Compound  Space group  Case  Functional  Remark  E_f [eV]
Ga₂Al₂PSb₃  P4̄m2  neutral antimony vacancy (next to 2 Al and 2 Ga), 32-atom supercell, elemental reference states  PBE  doubtful: it includes the strain energy of another functional's geometry  2.7
Sb₄Se₃Te₃  P1̄  neutral selenium-on-tellurium antisite (6-fold site), 30-atom supercell, elemental reference states  SevenNet-l3i5 (machine-learned potential)  -  -0.3
Ba₂CuO₂Te  P4/mmm  neutral barium vacancy, 24-atom supercell, elemental reference states  MACE-MPA-0 (machine-learned potential)  -  5.1
Al₂PAs  P4̄m2  neutral aluminum vacancy, 32-atom supercell, elemental reference states  PBE+D3  doubtful: it includes the strain energy of another functional's geometry  4.6
SnGe₄Si  C2  neutral tin vacancy, 24-atom supercell, elemental reference states  r2SCAN  doubtful: it includes the strain energy of another functional's geometry  2.7
TaNbC2  P-6m2  neutral B interstitial, 48-atom cell, from the pure elements  PET-OMat-S (machine-learned potential)  -  2.3
Ga3Al4P7  R3m  neutral Cu interstitial, 42-atom cell, from the pure elements  PBEsol  -  1.7
HfSSe  P3m1  neutral interstitial selenium, 27-atom supercell at +1.5% equibiaxial strain parallel to (0001), pure elements as reservoirs  PBE+D3(BJ)  -  2.1